Computed values

When CuLiPuS3 (P21/m, no. 11) is calculated with DFT (r2SCAN), the volume is 18.9 Å³/atom.
When Ba2Pd6PtSb (C2/m, no. 12) is calculated with DFT (r2SCAN), the ε″ (interband, 3 eV) is 11 and the ε″ (interband, 5 eV) is 4.1.
When Sb2Sc (Pnma, no. 62) is calculated with DFT (r2SCAN), the single-crystal elastic constant C11 is 125 GPa, the single-crystal elastic constant C12 is 55.9 GPa, the single-crystal elastic constant C13 is 41.8 GPa, the single-crystal elastic constant C22 is 121 GPa, the single-crystal elastic constant C23 is 38.3 GPa and the single-crystal elastic constant C33 is 107 GPa.
We ran DFT (r2SCAN) on LaPd2In (P63/mmc) and found that its PDOS(EF) of lanthanum 5d orbitals per eV per atom of La is 0.58, its PDOS(EF) of lanthanum 4f orbitals per eV per atom of La is 0.072, its PDOS(EF) of palladium 4d orbitals per eV per atom of Pd is 0.16, its PDOS(EF) of indium 5s orbitals per eV per atom of In is 0.042 and its PDOS(EF) of indium 5p orbitals per eV per atom of In is 0.66.
We ran r²SCAN+rVV10 on Al2Cl8CsNa (R-3, no. 148) and found that its average electron effective mass is 0.44 mₑ.
We ran DFT (r2SCAN) on AgTiZn2 (P4/mmm, no. 123) and found that its plasma frequency is 4.71 eV, its Fermi velocity vF (rms) is 6.09 ×10⁵ m/s, its ρ0λ product is 14.3 ×10⁻¹⁶ Ω m², its lowest plasma frequency ωp is 3.37 eV, its ħω_p (max) is 5.26 eV and its ρ0λ along the best axis is 11.6 ×10⁻¹⁶ Ω m².
We ran DFT (r2SCAN) on CaGa2Pt3 (P6/mmm, no. 191) and found that its ε″ (interband, 3 eV) is 5.3 and its ε″ (interband, 5 eV) is 5.3.
We ran hybrid DFT (HSE06) on S4SbSc6 (Cmcm, no. 63) and found that its calculated bandgap energy is 0.00 eV.